Calculated properties

crystal & case & theory & remark & result \\
\hline
reaction Ru(dmbd)(CO)3* → Ru(CO)3* + dmbd* on Ru(10-11) & dmbd: 2,3-dimethylbutadiene & harmonic transition-state theory on r2SCAN+rVV10//rev-vdW-DF2 & the same calculation in rev-vdW-DF2 missed its lab check on barriers; it probably has a faster way to split; only an estimate, as no saddle converged & log10 of the forward rate constant in s⁻¹ (200 °C) 8.0; log10 of the forward rate constant in s⁻¹ (300 °C) 9.1; log10 of the forward rate constant in s⁻¹ (400 °C) 10.0; log10 of the reaction probability per collision from the gas (300 °C) 0.0 \\
elementary step CHCHCH* → C₂H₂* + CH* on RhAl(110) with mixed Al/Rh termination & - & harmonic transition-state theory on optB88-vdW//rev-vdW-DF2 & the same calculation in rev-vdW-DF2 missed its lab check on barriers; the saddle has no imaginary mode on a rigid slab; the barrier may be too low, as DFT didn't follow the whole path & log10 of the forward rate constant in s⁻¹ (200 °C) 1.4; log10 of the forward rate constant in s⁻¹ (300 °C) 3.5; log10 of the forward rate constant in s⁻¹ (400 °C) 4.9; log10 of the backward rate constant in s⁻¹ (300 °C, per site at unit coverages) 3.7 \\